Simulation summary

Compound; Space group; Case; measured; Functional; Result
cinnabar-type cadmium telluride; -; -; CdTe (F-43m): refractive index = 2.84 (single crystal, infrared); DFT (PBEsol); "E_onset (α = 10 μm⁻¹) 2.090 eV; reflectance (589 nm) 42.92 %; index of refraction at 589 nm 4.745; index of refraction at 193 nm 1.080; imaginary refractive index (193 nm) 1.969"
NbGeC₂; P3m1; same cell size and shape as NbSiC₂; -; vdW-DF-cx; electronic density of states near the Fermi level (within about 0.4 eV) 0.333 states/eV per atom
dhcp Al; P63/mmc; +0.75% biaxial strain in the (0001) plane; unstrained Al (cubic, Fm-3m): density = 2.7 g/cm³ (293 K); DFT (r2SCAN); "lattice parameter a 2.839 angstrom; unit-cell edge length c 9.229 angstrom; theoretical density 2.781 g/cc; average nearest-neighbor distance ⟨d_NN⟩ 2.830 angstrom; minimum first-shell distance around Al 2.830 angstrom; distance from Al to its farthest first-shell neighbor 2.839 angstrom"
Fe₄PdPtB₄; P4/m; spin-paired calculation; -; r²SCAN-L; V/N 9.4 A^3/atom